First-principles data

At the r2SCAN+rVV10 level, the reaction As-Se + H2 → As-H + H-Se of one molecule with one As-Se bond in amorphous phase of As₂Se₃ (initial structure without the molecule, one site selected for a low TS, d(As–Se) = 2.67 Å, ∠As–Se–As = 108°, neighbors: 3 Se (attacked As), 2 As (leaving Se)) (remark: a learned potential made the glass) shows a Bader charge of the attacked As of 0.57 e and a Bader charge of the leaving Se of -0.43 e.